Computed values

When the gas-phase abstraction Ni(tmeda)Cl2 + Cl → Ni(CH3N(CH3)CH2CHN(CH3)CH3)Cl2 + HCl (tmeda: tetramethylethylenediamine) is calculated with transition-state theory with Eckart tunneling on PW6B95-D3(BJ)//ωB97X-D3(BJ) (remark: not checked against measurements; spin-contaminated; part of the path wasn't followed, so the barrier may be higher; overstated, as the saddle lies below the reactants), the log₁₀ of the rate coefficient in cm³ molecule⁻¹ s⁻¹ at 100 °C in the high-pressure limit is -9.4, the log₁₀ of the rate coefficient in cm³ molecule⁻¹ s⁻¹ at 200 °C in the high-pressure limit is -9.4, the log₁₀ of the rate coefficient in cm³ molecule⁻¹ s⁻¹ at 300 °C in the high-pressure limit is -9.3 and the log₁₀ of the rate coefficient in cm³ molecule⁻¹ s⁻¹ at 400 °C in the high-pressure limit is -9.4.
We ran rev-vdW-DF2//r²SCAN+rVV10 on the etch step (*Ge)3GeH + N2O(g) → (*Ge)2GeH-O-*Ge + N2(g) (N2O inserting O into the Ge-Ge back bond) on H/Ge(111) at a coverage of one H on every top-layer Ge atom (1.25 nm² surface cell) (remark: not checked against measurements) and found that its adsorption energy E_ads before reaction (negative = exothermic) is -0.15 eV, its reaction energy from separated reactants to separated products is -1.91 eV, its reaction energy before product desorption (relative to isolated reactants) is -2.01 eV and its energy required to desorb the volatile reaction product is 0.10 eV.
We ran rev-vdW-DF2 on the band of the Si-C stretch of CH3 bonded to Si (mixed with the rock of CH3 bonded to Si; 3 modes per cell) at the reacting site after the step N-H* + SiMe3(NMe2) → N-SiMe3* + HNMe2 on β-Si3N4(10-10) with 4.5 NH2/nm² and 4.5 NH/nm² (cell area 1.3 nm²) (remark: the product may have lower forms) and found that its d_avg of the bonds involved in the stretching mode is 1.886 Å.
We ran DFT-LDA on P21/c HfO2 with 3.12% of the cations replaced by Sc and 3.12% by P (fully relaxed Hf30ScPO64 supercell, one special quasi-random structure) and found that its mean strain-clamped static permittivity, electronic plus ionic is 17.0, its smallest principal component of the clamped static dielectric tensor is 14.5, its intermediate principal component of the static permittivity tensor (clamped) is 17.4 and its highest principal static k value at fixed strain is 19.1.
When the gas-phase ligand-exchange reaction NiCl2 + SiH2I2 → NiClI + SiH2ClI is calculated with transition-state theory with Eckart tunneling on r²SCAN-D4//ωB97X-D3(BJ) (remark: not checked against measurements), the log₁₀ of the rate coefficient in cm³ molecule⁻¹ s⁻¹ at 100 °C in the high-pressure limit is -14.9, the log₁₀ of the rate coefficient in cm³ molecule⁻¹ s⁻¹ at 200 °C in the high-pressure limit is -14.7, the log₁₀ of the rate coefficient in cm³ molecule⁻¹ s⁻¹ at 300 °C in the high-pressure limit is -14.6 and the log₁₀ of the rate coefficient in cm³ molecule⁻¹ s⁻¹ at 400 °C in the high-pressure limit is -14.5.
When dissolved Cr in IrO2 (space group P42/mnm) (rich limits set by the pure elements or spontaneous vacancies, ignoring other compounds) is calculated with PBEsol on r²SCAN geometries (remark: not checked against measurements), the activation energy for interstitial diffusion at equilibrium under Ir-rich conditions, referenced to the most stable site is 4.95 eV and the activation energy for interstitial diffusion at equilibrium under O-rich conditions, referenced to the most stable site is 7.60 eV.
We ran r2SCAN meta-GGA on an isolated 0.37 nm thick (010) slab of Ni2Si (space group Pnma) (number of atomic layers N = 2) (remark: this method missed its lab check on elements' work functions) and found that its workfunction ϕ is 4.83 eV.
We ran PW6B95-D3(BJ)//ωB97X-D3(BJ) on the product complex of the gas-phase protolysis Sc(Me-amd)3 + HCl → Sc(Me-amd)2Cl + HMe-amd (singlet; HMe-amd: N,N'-dimethylacetamidine, Me-amd: N,N'-dimethylacetamidinate) (remark: not checked against measurements) and found that its enthalpy minus the summed enthalpies of the isolated reactants, all at 298 K is -149.3 kJ/mol.
When the nearest metal to an H on metal at interstitial H (charge -1) in amorphous In-Ga-Zn oxide (In:Ga:Zn = 10:1:1) is calculated with LAK ΔSCF on r²SCAN geometries (remark: not checked against measurements; a learned potential made the glass; without the cell's charged background, about 0.2 eV higher per unit of positive charge; some sites aren't minima in HSE06; some sites include a lasting rearrangement of the glass; most sites probably have a lower form), the mean shift in In 3d core-electron binding energy (ΔCEBE) across 24 sites where the atom is indium, measured from that element's average in the defect-free film is -0.11 eV, the lowest shift in In 3d core-electron binding energy (ΔCEBE) among 24 indium sites, measured from the indium mean in the defect-free film is -0.62 eV, the Eb(In 3d, highest of 24 In sites) − Eb(In 3d, defect-free film mean) is 0.33 eV, the relative In 3d binding energy (In mean in the defect-free film set to zero), mean across the 10 sites with 4 O + 1 H coordination is 0.04 eV and the relative In 3d binding energy (In mean in the defect-free film set to zero), mean across the 14 sites with 5 O + 1 H coordination is -0.21 eV.
When N2H4/fluorinated rutile-SnO2(110) (F_t 4.7 nm⁻², F_br 4.7 nm⁻²) (molecular adsorbate, areal density 0.78 nm⁻²) is calculated with rev-vdW-DF2//r²SCAN+rVV10 (remark: not checked against measurements; depends on the slab's thickness), the ΔE_ads (negative means binding) is -1.46 eV.
When an O atom (bonded to 1 In, 1 Ga and 1 Zn; 2.97 Å from the defect) at an O vacancy holding one H (charge +1; as H on metal; the missing O was bonded to 2 In and 2 Zn; nearest metals Zn at 1.9 Å, In at 2.0 Å, Zn at 2.3 Å, In at 2.4 Å and Ga at 3.4 Å) in a-InGaZnO4 obtained at a quenching rate of 3 K ps⁻¹ is calculated with LAK on r²SCAN geometries (remark: such values missed their lab check; a learned potential made the glass), the C_Q (e²qQ/h) of ¹⁷O is 4.04 MHz.
When an O atom (neighbours In at 2.05 Å (which has 6 O), In at 2.12 Å (6 O), In at 2.17 Å (6 O), In at 2.65 Å (5 O); 2.75 Å from the defect) at an O vacancy (charge 0; the missing O was bonded to 2 In and 1 Ga; nearest metals In at 1.6 Å, Ga at 1.7 Å, In at 2.6 Å, In at 3.3 Å and In at 3.6 Å) in amorphous In-Ga oxide (In:Ga = 2:1) (1 eV broadening, energy scale calibrated to ZnO's measured peak) is calculated with r²SCAN with a full core hole (remark: such values missed their lab check; a learned potential made the glass), the onset energy of the oxygen K-edge NEXAFS spectrum at the 0.25 Mb level is 531.16 eV, the absorption-weighted mean photon energy ⟨E⟩ at the O K edge from 528 to 548 eV is 538.17 eV, the energy of the 1st of 3 peaks in the oxygen K-edge X-ray absorption spectrum is 533.8 eV, the energy of the 2nd of 3 peaks in the O K-edge XANES is 536.7 eV and the hν at O K-edge XAS peak 3 of 3 is 539.4 eV.
When an O atom (bonded to 3 In and 1 Zn; 3.07 Å from the defect) at an O vacancy (charge +2; the missing O was bonded to 3 In; nearest metals In at 2.3 Å, In at 2.5 Å, In at 3.2 Å, In at 3.6 Å and In at 3.7 Å) in a-In-Zn-O (cation ratio In:Zn = 5:1) is calculated with LAK on r²SCAN geometries (remark: such values missed their lab check; a learned potential made the glass; includes a lasting rearrangement of the glass), the C_Q (e²qQ/h) of ¹⁷O is -1.79 MHz.
We ran RPBE ΔSCF on r²SCAN+rVV10 geometries on a Si atom (bonded to 3 H and N, and to 2 Cu of the surface) of intact adsorbed (di-sec-butylamino)silane on bare Cu(111) (coverage 1.14 per nm²) (remark: its lab check passed, but had no case like this) and found that its EB(Si 2p3/2) (EF = 0, calibrated to one experimental line) is 100.50 eV.
When a Ga atom (bonded to 5 O at 1.83 to 1.99 Å) in amorphous In-Ga-Zn oxide (In:Ga:Zn = 2:3:1) (defect-free, quenched sample 5) is calculated with r²SCAN with semicore states (remark: such values missed their lab check; a learned potential made the glass), the ⁷¹Ga QCC (C_Q) is 25.0 MHz.
We ran TASK on Ga on Si's site near the interface of Si3N4 on the polar faces of Al0.25Ga0.75N (2.8 Å into the amorphous Si3N4 from interface 2, the N face, (000-1), of Al0.25Ga0.75N against Si3N4, at a site bonded to 4 N) (remark: one site in one model; a metastable level in HSE06; not converged with the cell's size; the same calculation in HSE06 missed its lab check) and found that its ε(0/-1) − E_VBM, Al0.25Ga0.75N is 1.09 eV.
When the transition state in the aqueous cleavage of the Si-H bond of SiH-H on an edge of a ten-atom cage cut from silicon and capped with H, as on a (100) face (a cluster model of silicon) by water (helped by H3PO4) (3 further explicit waters, etchant at 1 mol/L, direct path with no adduct; at this point: Si-O forms, Si-H breaks and 4 H transfers) is calculated with ωB97M-V/SMD//B3LYP-D4, the Si-H Wiberg bond order (bond to the leaving group) is 0.37, the IAO partial charge of the central Si is 0.47 e, the IAO charge on the leaving H is -0.21 e and the Wiberg bond index of the forming Si–O bond is 0.35.
We ran RPBE ΔSCF on r²SCAN+rVV10 geometries on a Cl atom (bonded to S; one of 2 alike) of intact adsorbed SOCl2 on O-covered Ir(111) (0.25 ML, fcc sites, 2×2) (at a coverage of 0.98/nm²) (remark: at best metastable, as a reacted form is lower) and found that its EB(Cl 2p3/2) (EF = 0, calibrated to one experimental line) is 197.92 eV.
When the reaction HfCp2N* + H* → HfCpN* + CpH* on Hf/N-terminated HfN(100) is calculated with rev-vdW-DF2 (remark: this method missed its lab check; an adsorbate's ring lies on the surface, and has nearly left its metal; the saddle is only one stage's, and another may be higher; the barrier may be far too high, as the path may not begin at the reactant's lowest pose; DFT didn't follow the whole path), the transition-state energy relative to the separately adsorbed reactants is 2.13 eV.
When the gas-phase dissociative electron attachment e⁻ + BMe2(tBu) → BMe2 + tBu⁻ is calculated with B2GP-PLYP-D3(BJ)//ωB97X-D3(BJ) (remark: not checked against measurements), the thermochemical threshold Eth(0 K) is 4.03 eV.
We ran r²SCAN+rVV10 on the reaction GeH4(g) + H* → GeH3* + H2(g) (exchange with a surface group; the molecule's H atom bonds to the surface group's H atom, and the rest of the molecule stays on the surface) at a surface N atom on H-covered InN(000-1) (H on three top atoms in four, 1.30 nm² cell) (remark: the saddle covers only part of the step) and found that its d(H–H) at the TS (bond formed) is 1.07 Å, its d(Ge–H) at the TS (bond cleaved) is 2.90 Å, its d(N–H) at the TS (bond cleaved) is 1.25 Å and its minimum possible magnitude of the imaginary frequency at the saddle point is 1126 cm⁻¹.
We ran RPBE on diffusion of the interstitial F along the (114)[1-10] symmetric tilt grain boundary in C11b MoSi2 (remark: not checked against measurements; some host atoms leave their sites in the lowest form) and found that its energy of the defect at the boundary minus that of the same defect in bulk MoSi2 is -3.23 eV.
We ran LAK with a full core hole on r²SCAN geometries on an O atom (neighbours Ga at 1.82 Å (which has 4 O), Ga at 1.92 Å (5 O), Ga at 2.02 Å (5 O)) in amorphous In-Ga oxide (In:Ga = 1:5) (defect-free, quenched sample 8, 1 eV broadening, energy scale calibrated to ZnO's measured peak) (remark: not checked against measurements; a learned potential made the glass) and found that its oxygen K-edge photoabsorption cross section at peak 1 of 3 is 1.21 Mb, its O K-edge absorption cross section at the 2nd of 3 peaks is 0.69 Mb and its maximum cross-section of the 3rd of 3 peaks in the O K-edge absorption spectrum is 0.43 Mb.
We ran ωB97M-V/C-PCM//B3LYP-D4 on the wet-etch step in which aqueous OH⁻ breaks the Si-O bond of the SiO2 cluster model Si(OH)F2-OSiH3 (2 added explicit waters, c(etchant) = 1 mol/L, along the associative path) (remark: this method missed its lab check) and found that its ΔG of the reactant complex vs. separated reactants (25 °C) is -54.1 kJ/mol, its free energy of TS1 with respect to the isolated reactants at 25 °C (Si–O formation with 2 H transfers) is -9.0 kJ/mol, its free energy of the adduct intermediate relative to the isolated reactants at 25 °C is -78.0 kJ/mol, its G_rel(TS2) at 25 °C (Si–O bond rupture, isolated reactants = 0) is -23.9 kJ/mol and its Gibbs free energy of the product complex relative to the separated reactants at 25 °C is -65.4 kJ/mol.
When the (100) surface of CuPd (space group Pm-3m) (17.9 Å slab, relaxed in the 1×1 cell, cut between atomic planes 1.49 Å apart, with Cu outermost on one side and Pd on the other, on the side cut with Cu outermost, for the outermost Cu atom) is calculated with r2SCAN meta-GGA, the vertical shift from the bulk lattice site (positive towards the vacuum) is -0.06 Å, the lateral displacement relative to the bulk-terminated position is 0.00 Å, the QTAIM atomic charge is 0.17 e and the shortest Cu-Pd interatomic distance is 2.534 Å.
We ran r²SCAN+rVV10//rev-vdW-DF2 on the reaction Al(CH3CH(CH2)CH3)Cl2* → Al(CH3CH(CH2)CH3)Cl* + Cl* on Al-terminated Ni2Al3(10-11) (remark: the same calculation in rev-vdW-DF2 missed its lab check) and found that its forward activation barrier from the adsorbed reactant is 0.47 eV and its energy of the activated complex relative to the reactant in the gas phase is -2.13 eV.
When an ordered monolayer of the alcohol C18H38O (R-OH → RO* + ½ H2, R = octadecyl) on unmodified TiN (100) surface (3.74 molecules per square nanometre, with 1 in the computational cell) is calculated with optB88-vdW on rev-vdW-DF2 geometries (remark: not checked against measurements), the reaction energy per molecule relative to the uncoated surface and gas-phase molecules (negative = favorable) is -3.49 eV.
We ran r²SCAN-D4/SMD//B3LYP-D4 with no outer waters and a literature proton hydration energy on the reaction [TeO(C2O4)(OH)3]⁻ + H2O ⇌ [TeO(C2O4)(OH)4]²⁻ + H⁺ in aqueous solution (ligand, in any protonation state: oxalate) (remark: the same calculation in ωB97M-V/SMD missed its lab check; the method's mean absolute error on like measurements is 4.0 log units) and found that its pKa (25 °C) is 8.6.
When a substrate-free film comprising 5 (111) cation planes of the cubic ZrO2 crystal (P-43m) (biaxial ε of -4.5%, bare, symmetry-restricted) is calculated with r²SCAN+rVV10 (remark: not checked against measurements; keeps its phase only while its symmetry is held), the effective CN in cation plane 1, counted from the surface toward which the polarization points is 6.6, the effective CN in cation plane 2, counted from the surface toward which the polarization points is 7.2, the effective CN in cation plane 3, counted from the surface toward which the polarization points is 7.2, the effective CN in cation plane 4, counted from the surface toward which the polarization points is 7.2 and the effective CN in cation plane 5, counted from the surface toward which the polarization points is 6.7.
When HfO2 in the polar orthorhombic Pca2_1 structure with Mg replacing 3.12% of the cations and O vacancies on 1.56% (compensating) and 3.12% (uncompensated) of the O sites (0 GPa, Hf31MgO61 quasirandom supercell, single configuration, single domain, 1-axis on the long axis, 3-axis on the polarization vector as defined from cubic fluorite) is calculated with r²SCAN+rVV10 (remark: not checked against measurements), the elastic constant C44 is 90 GPa, the elastic constant C55 is 87 GPa and the elastic constant C66 is 126 GPa.
We ran rev-vdW-DF2//r²SCAN+rVV10 on the reaction Cu(PF3)* + PF3(g) → Cu(PF3)2* at a top Cu atom (originally bonded to 4 Cl) on CuCl2(001) (1.67 nm² cell) (remark: not checked against measurements; a lower magnetic state may exist; a state may be metastable; an electron also moves, which the equation doesn't show; another spin state is close in energy; its electronic state is in doubt) and found that its energy change on ligand uptake is -0.36 eV.
We ran ωB97M-V//ωB97X-D3(BJ) on the gas-phase abstraction Nb(CH3O)5 + CH3 → Nb(CH3O)4(HCHO) + CH4 and found that its Eckart tunnelling factor κ at 100 °C for the highest TS is 8.6, its Eckart tunnelling factor κ at 200 °C for the highest TS is 3.5, its Eckart tunnelling factor κ at 300 °C for the highest TS is 2.3 and its Eckart tunnelling factor κ at 400 °C for the highest TS is 1.8.